First-principles data

Formula & Space group & Case & Method & Remark & Result \\
\hline
Rb$_{2}$S$_{4}$Zn$_{3}$ & Ibam, No. 72 & substitutional antimony impurity at the sulfur site, sublattice concentration 1/16 & r2SCAN+D3(BJ) & - & total spin moment per cell 1 μ_B; maximum atom-resolved spin moment 0.314 μ_B \\
BaI$_{2}$O$_{6}$ & C2/c, No. 15 & substitutional nitrogen impurity at the oxygen site (site 3 of 3), sublattice concentration 1/24 & GGA-PBEsol & - & total spin moment per cell 1 μ_B; maximum atom-resolved spin moment 0.603 μ_B \\
InGaTe2 & - & Ni substituting for In in a sheet, 1 in 9 & r2SCAN+rVV10 & doubtful: the moment doesn't fit the electron count, so bands are partly filled on this k-mesh & total spin moment per cell 1.5 μ_B; maximum atom-resolved spin moment 0.870 μ_B \\
LiMnSb & P4/nmm, No. 129 & neutral antimony vacancy, 24-atom supercell & HLE16 & doubtful: the moment doesn't fit the electron count, so bands are partly filled on this k-mesh & total spin moment per cell 0.554 μ_B; maximum atom-resolved spin moment 4.474 μ_B \\
Cs2ZrBr5I & I4mm & Ba substituting for Cs, 1 in 8 & SCAN+rVV10 & - & total spin moment per cell 1 μ_B; maximum atom-resolved spin moment 0.311 μ_B \\
elpasolite Cl$_{6}$Cs$_{2}$NaY & - & substitutional sulfur impurity at the chlorine site, sublattice concentration 1/24 & TASK & - & total spin moment per cell 0.998 μ_B; maximum atom-resolved spin moment 0.534 μ_B \\
α-PbO2-type O$_{2}$Sn & - & substitutional silver impurity at the tin site, sublattice concentration 1/8 & GGA-PBEsol & doubtful: the cell isn't fully relaxed & total spin moment per cell 1 μ_B; maximum atom-resolved spin moment 0.323 μ_B \\
FIrS & R3m, No. 160 & substitutional iodine impurity at the sulfur site, sublattice concentration 1/16 & r2SCAN+rVV10 & - & total spin moment per cell 1 μ_B; maximum atom-resolved spin moment 0.163 μ_B \\
ordered Mg$_{0.375}$Cd$_{0.625}$Se & Pm, No. 6 & substitutional arsenic impurity at the selenium site (site 6 of 6), sublattice concentration 1/16 & r2SCAN+D3(BJ) & - & total spin moment per cell 1 μ_B; maximum atom-resolved spin moment 0.310 μ_B \\
GeAsSe & - & Si substituting for As in a sheet, 1 in 12 & r2SCAN meta-GGA & doubtful & total spin moment per cell 0.500 μ_B; maximum atom-resolved spin moment 0.039 μ_B \\
β-Si3N4 & P63/m & Sb substituting for Si, 1 in 12 & GGA-PBEsol & doubtful & total spin moment per cell 0.499 μ_B; maximum atom-resolved spin moment 0.108 μ_B \\
Cd$_{3}$Mg$_{2}$S$_{4}$Se & R3m, No. 160 & substitutional manganese impurity at the cadmium site (site 3 of 3), with 16.7% manganese & DFT-LDA & - & total spin moment per cell 5 μ_B; maximum atom-resolved spin moment 4.282 μ_B \\
InMg$_{2}$MoO$_{6}$ & R3, No. 146 & substitutional calcium impurity at the magnesium site (site 1 of 2), sublattice concentration 1/8 & PBE0-1/3 & - & total spin moment per cell 4 μ_B; maximum atom-resolved spin moment 0.636 μ_B \\
Ge$_{2}$InNaO$_{6}$ pyroxene & - & neutral fluorine interstitial, 40-atom supercell & r2SCAN meta-GGA & - & total spin moment per cell 1 μ_B; maximum atom-resolved spin moment 0.729 μ_B \\
GeSb$_{2}$Te$_{4}$ & R3m, No. 160 & substitutional platinum impurity at the germanium site, sublattice concentration 1/4 & rVV10 & doubtful: the moment doesn't fit the electron count, so bands are partly filled on this k-mesh & total spin moment per cell 0.546 μ_B; maximum atom-resolved spin moment 0.117 μ_B \\
KPPb & P6$_{3}$mc, No. 186 & neutral potassium on the lead site, 24-atom supercell & GGA-PBEsol & doubtful: the moment doesn't fit the electron count, so bands are partly filled on this k-mesh & total spin moment per cell 0.778 μ_B; maximum atom-resolved spin moment 0.193 μ_B \\
CdZnGeO4 & Cmcm & Cu substituting for Cd, 1 in 4 & GGA-PBEsol & - & total spin moment per cell 1 μ_B; maximum atom-resolved spin moment 0.621 μ_B \\
Sr3Sn2O7 & Cmcm & H substituting for O (site 1 of 4), 1 in 28 & r2SCAN+rVV10 & - & total spin moment per cell 1 μ_B; maximum atom-resolved spin moment 0.099 μ_B \\
wurtzite-derived GeMgN$_{2}$ & - & substitutional bismuth impurity at the magnesium site, sublattice concentration 1/8 & BEEF-vdW & - & total spin moment per cell 0.999 μ_B; maximum atom-resolved spin moment 0.324 μ_B \\
F$_{6}$NiSn$_{2}$ & - & substitutional platinum impurity at the nickel site in a sheet, sublattice concentration 1/4 & N12 & doubtful: a missing or small moment may come from starting with too little spin, or none & total spin moment per cell 4 μ_B \\
ramsdellite O$_{2}$Ti & Pnma, No. 62 & substitutional phosphorus impurity at the oxygen site (site 1 of 2), sublattice concentration 1/16 & r2SCAN-L & - & total spin moment per cell 1 μ_B; maximum atom-resolved spin moment 0.367 μ_B \\
AlIn$_{2}$P$_{3}$ & P2$_{1}$, No. 4 & neutral phosphorus vacancy (next to 3 Al and 1 In), 24-atom supercell & r2SCAN meta-GGA & doubtful & total spin moment per cell 0.440 μ_B; maximum atom-resolved spin moment 0.045 μ_B \\
MnCr2GeS6 & R3 & neutral H interstitial, 30-atom cell & SCAN+rVV10 & - & total spin moment per cell 32 μ_B; maximum atom-resolved spin moment 4.320 μ_B \\
F$_{2}$Sr$_{2}$Te$_{2}$Zn & P-4m2, No. 115 & substitutional cobalt impurity at the zinc site, sublattice concentration 1/4 & LDA+U & - & total spin moment per cell 3 μ_B; maximum atom-resolved spin moment 2.413 μ_B \\